Simulation summary

Calculations on the initial uptake of tetrakis(dimethylamido)hafnium after the inhibitor diethyl sulfide (100 Pa; a full layer wherever it stays) on bare Ru(0001) surface relative to amorphous HfO₂ with 6.7 OH nm⁻² (10 Pa precursor partial pressure) with transition-state theory on optB88-vdW//r2SCAN+rVV10 (no better than guessing on published processes) (remark: r2SCAN+rVV10 missed its lab check on sticking probabilities; first steps on ideal surfaces, not a film's selectivity; one patch of a glass that a learned potential made; this approach missed its lab check on selectivity; uptake on Ru(0001) is rough) yield a log10(R_Ru(0001)/R_HfO₂) for uptake at 150 °C of -12.1, a log10(R_Ru(0001)/R_HfO₂) for uptake at 250 °C of -11.8 and a log10(R_Ru(0001)/R_HfO₂) for uptake at 350 °C of -11.6.